Calculated properties

Formula  Space group  Functional  net magnetization [μ_B/atom]
Nb2CrSi2  P4/mbm  DFT-r2SCAN  0.48
GdInMg  #189  DFT-r2SCAN  0.00
BiCrHfO₆  #102  r2SCAN+U  0.00
Ni₃OPt  #221  DFT-r2SCAN  0.21
O₁₁P₃V₂  #2  r2SCAN+U  0.19
La3Re2O9  P-1  DFT-r2SCAN  0.00
Al₃N₃V₄Zr₂  #15  DFT-r2SCAN  0.00
Np₂O₁₀Y₃  #12  DFT-r2SCAN  0.20